crystal, system, functional, remark, result
an O vacancy with added Se near the interface of amorphous Al2O3 on amorphous InGaZnO4, 0.6 Å into the amorphous Al2O3 from interface 1, DFT-r2SCAN, one site in one model; one charge is only metastable; includes a wider rearrangement of the stack; the same calculation in HSE06 missed its lab check, +2/+1 CTL referenced to the VBM of amorphous InGaZnO4 1.60 eV
an O vacancy with added N near the interface of amorphous SiO2 on amorphous InGaZnO4 (model 2), 1.3 Å into the amorphous InGaZnO4 from interface 2, TASK, one site in one model; includes a wider rearrangement of the stack; the same calculation in HSE06 missed its lab check, +2/-1 CTL referenced to the VBM of amorphous InGaZnO4 1.08 eV
an O vacancy near the interface of amorphous HfO2 on amorphous InGaZnO4, "5.1 Å into the amorphous InGaZnO4 from interface 1, at a site bonded to 2 Ga + 1 In + 1 Zn", HISS, one site in one model; a metastable level in HSE06; the glass itself may hold the carrier; the same calculation in HSE06 missed its lab check, +1/0 CTL referenced to the VBM of amorphous InGaZnO4 2.84 eV